First-principles data

compound  symmetry  system  method  remark  result
rock salt AlN with Ca on 12.5% of the cation sites and Hf on 12.5% of the cation sites  -  stress-free, one quasi-random Al36Ca6Hf6N48 cell  GGA-PBEsol  the same calculation in r2SCAN+rVV10 missed its lab check  energy relative to the wurtzite phase 155.4 meV per formula unit
mono-Cl-terminated Ge(100)-(2×1) (one Cl bonded to each dimer atom)  -  etch step (*Ge)2GeCl2 + HCl(g) → (*Ge)GeCl3 + *GeH (HCl breaking the Ge-Ge back bond; once the site has reacted with 1 HCl), 1.28 nm² supercell  r²SCAN+rVV10  includes the strain of a crowded layer  zero-point correction to the activation barrier (from the adsorbed state) -0.04 eV; zero-point correction to the transition-state energy (relative to the separated reactants) -0.01 eV; zero-point correction to the adsorption energy before reaction 0.02 eV; zero-point correction to the reaction energy (from the separated reactants to the product) 0.06 eV
GaN(0001) with NH3 adsorbed on a quarter of the first-layer Ga atoms and NH2 on all the others  -  surface N atom (bonded to 3 H and Ga; donating 3 H bonds to N; level with the surface's top heavy atom; one of 3 alike)  r²SCAN ΔSCF on r²SCAN+rVV10 geometries  its lab check passed, but had no case like this; the slab has an unscreened polarization field  core-level N 1s binding energy (from the vacuum level, calibrated to one measured line) 403.77 eV; final-state (screening) part of the N 1s shift (relative to the substrate's own line) 1.60 eV
transition state of the gas-phase ligand exchange Ni(CH2CHCH2)Cp + AlH3 → NiHCp + AlH2(CH2CHCH2)  -  singlet pathway, elementary step 1 of 2  ωB97X-D3(BJ)  spin-contaminated  magnitude of the imaginary frequency 284 cm-1; Ni-Al distance (additional bond between the two reactants) 2.63 Å; Ni-Al Mayer bond order (additional bond between the two reactants) 0.24; total Hirshfeld charge on the first reactant's atoms 0.23 e; magnitude of the net spin population on the first reactant's atoms 0.02
B32 LiAl(110) with a flat, clean surface  -  1×1 lateral periodicity  LAK + Boltzmann transport  the same calculation in r2SCAN missed its lab check on pure metals  diffuseness 1 - p of electron scattering (share of drift momentum lost, 0 if specular) 0.614; added resistivity times thickness per surface of a thick film (averaged over current directions) 62.03 μΩ cm nm; added resistivity times thickness per surface of a thick film (current along [1-10]) 40.45 μΩ cm nm; added resistivity times thickness per surface of a thick film (current along [001]) 84.28 μΩ cm nm; diffuseness 1 - p of electron scattering (share of drift momentum lost, 0 if specular) (before relaxation) 0.598; added resistivity times thickness per surface of a thick film (if it were fully diffuse) 101.08 μΩ cm nm
reaction Ir(CH2CHCHCH2)Cp(g) + 5/8 CH3OH(g) → Ir(s) + 9/4 CH2CHCHCH2(g) + 5/8 CO(g)  -  -  CCSD(T) with measured sublimation enthalpies  -  reaction enthalpy at 298 K 0.58 eV
SiCl3CH3(a) → CH3(a) + SiCl3(a) at the Si-terminated MoSi2(112) surface, tetragonal polymorph  -  -  r²SCAN+rVV10//rev-vdW-DF2  not checked against measurements  reaction energy (each species adsorbed separately) -1.18 eV
amorphous In-Ga-Zn oxide (In:Ga:Zn = 10:1:1)  -  O atom (bonded to 3 In and 1 Ga; 3.26 Å from the defect) at interstitial H (charge +1; as a hydroxyl; nearest metals In at 2.7 Å, In at 2.7 Å, In at 2.8 Å, In at 2.8 Å and In at 2.9 Å)  r²SCAN  not checked against measurements; a learned potential made the glass; without the cell's charged background, about 0.2 eV higher per unit of positive charge; with the core hole its sign may differ  initial-state O 1s binding-energy shift (relative to its element's mean in the defect-free film) -0.18 eV; initial-state O 1s binding-energy shift (relative to the same atom without the defect) 0.04 eV
TiI3 adsorbed on the (110) facet of Al3Ti with Al as the terminating layer  -  -  detailed balance with unit sticking on rev-vdW-DF2  this method missed its lab check on binding energies  log10 of the desorption rate constant in s⁻¹ (200 °C) -13.7; log10 of the desorption rate constant in s⁻¹ (300 °C) -8.3; log10 of the desorption rate constant in s⁻¹ (400 °C) -4.5
(001)-oriented monoclinic HfO2 after surface hydroxylation (7.6 × 10¹⁴ OH/cm² in bridging sites)  -  C atom (in C6H18N3Sn; bonded to 3 H and N; C-N 1.48 Å; one of 5 alike) of the adsorbed product of the step O-H* + Sn(NMe2)4 → O-Sn(NMe2)3* + HNMe2, surface coverage 0.95 nm⁻²  r²SCAN ΔSCF on r²SCAN+rVV10 geometries  not checked against measurements; the product may have lower forms  core-level C 1s binding-energy shift (relative to C bonded to 3 H and N in gaseous Sn(NMe2)4) -0.80 eV; initial-state part of the C 1s shift (relative to C bonded to 3 H and N in gaseous Sn(NMe2)4) 0.28 eV; final-state (screening) part of the C 1s shift (relative to C bonded to 3 H and N in gaseous Sn(NMe2)4) -1.08 eV
polar orthorhombic (Pca21) Hf0.5Zr0.5O2 with La on 6.25% of the cation sites and P on 6.25% of the cation sites  -  stress-free, one quasi-random Hf14Zr14La2P2O64 cell, single domain, axis 1 the long one and 3 along the polarization as counted from fluorite  GGA-PBEsol  not checked against measurements; the polar phase is strongly distorted; a more distorted form of the stress-free polar phase is lower; functionals disagree widely  piezoelectric constant e33 -1.51 C/m²
surface dissociation step CH2CHCCH* + * → CHCHCCH* + H* on Co/Si-terminated CoSi2(110)  -  -  harmonic transition-state theory on r²SCAN+rVV10//rev-vdW-DF2  the same calculation in rev-vdW-DF2 missed its lab check on barriers  log10 of the forward rate constant in s⁻¹ (200 °C) 7.6; log10 of the forward rate constant in s⁻¹ (300 °C) 8.5; log10 of the forward rate constant in s⁻¹ (400 °C) 9.2; log10 of the backward rate constant in s⁻¹ (300 °C, per site at unit coverages) 5.2; log10 of the reaction probability per collision from the gas (300 °C) 0.0
oxidative reaction between the HO2⁻ ion and the Si–H bond of Si(GeH3)2(SiH3)–H (model cluster for SiGe) in aqueous medium  -  1 M etchant, +3 explicit H2O, multi-step oxidation  ωB97M-V/SMD//B3LYP-D4  this method missed its lab check  Gibbs energy of the reactant complex relative to the separated reactants (25 °C) 27.6 kJ/mol; Gibbs energy of the first transition state relative to the separated reactants (Si-O forms, 25 °C) 34.0 kJ/mol; Gibbs energy of the intermediate relative to the separated reactants (adduct, 25 °C) 13.7 kJ/mol; Gibbs energy of the product complex relative to the separated reactants (25 °C) -406.8 kJ/mol
clean TiN(100)  -  tetrakis(dimethylamido)hafnium adsorbed on a full inhibitor layer of butanethiol (bound by BuSH → C4H9S* + ½ H2; 5.6 per nm²), surface cell area 1.78 nm²  transition-state theory on optB88-vdW//r²SCAN+rVV10  not checked against measurements; its electronic state is in doubt; the reference layer relaxed to a lower form; with estimated vibrations  log10 of the rate constant of molecular desorption in s⁻¹ (150 °C) 11.6
intermetallic RhAl  Pm-3m  freestanding (111) thin film (t = 1.12 nm), 13 atomic layers thick, Al-terminated top and bottom, current in the [10-1] direction at 300 K  PBEsol + non-self-consistent spin-orbit coupling on rescaled r²SCAN geometries  not checked against measurements  ballistic conductance per width 8.25 G₀/nm; ballistic conductance per cross-sectional area 0.573 ×10¹⁵ S/m²; ratio to the bulk's ballistic conductance per area 1.36; ratio to the bulk's conductivity (at the same constant relaxation time) 0.923
single Al adatom on freestanding monolayer graphene with a divacancy edged by 4 alternating N and O dopants  -  at the relaxed adatom position  r²SCAN+rVV10  -  Bader charge of Al 1.83 e; Hirshfeld moment of Al 0.68 μB; net spin moment 1 μB; shortest Al-N distance 1.94 Å; shortest Al-O distance 1.99 Å